Computed values

Formula & Symmetry & Method & Result \\
\hline
Ca$_{2}$OBrF & No. 12 & r2SCAN & hole eff. mass (b direction) 4.7 m_0; hole mass 10° off the a-axis 9.5 m_0; hole effective mass at 10 degrees from the direction perpendicular to the ab plane 46 m_0 \\
Ta$_{4}$Ir$_{5}$Zn & No. 123 & r2SCAN & density of states at the Fermi level with spin-orbit coupling 0.76 per eV per atom; E$_{coh}$ (SOC) 6.94 eV per atom \\
Cd(PF$_{6}$)Cl & No. 1 & r²SCAN+rVV10 & NN P–F separation 1.57 angstrom; NN Cd–F separation 2.35 angstrom; NN Cd–Cl separation 2.45 angstrom \\
CsAuPo & No. 51 & r²SCAN+rVV10 & NN Au–Po separation 2.72 angstrom; NN Cs–Au separation 3.72 angstrom \\
TiFeSb & No. 216 & r2SCAN & 5p-projected electron count per Sb site in the occupied bands 3.9; centre of gravity of the occupied Sb 5p states with respect to the Fermi energy -3.79 eV \\
CaI$_{2}$·6H$_{2}$O & No. 150 & r²SCAN+rVV10 shifted to the HSE06 gap & static refractive index n(0) 1.70; high-frequency relative permittivity 2.90; optical constant n at 589 nm 1.73; birefringence in the long-wavelength limit 0.054; birefringence at a wavelength of 589 nm 0.055; constringence 33 \\
La4Fe2Sn5 & P-1 & r2SCAN & largest on-site spin moment (sphere-integrated) 2.74 Bohr magnetons \\
Eu$_{2}$MgWO$_{6}$ & No. 87 & r2SCAN & volume per atom 12.2 Å3/atom \\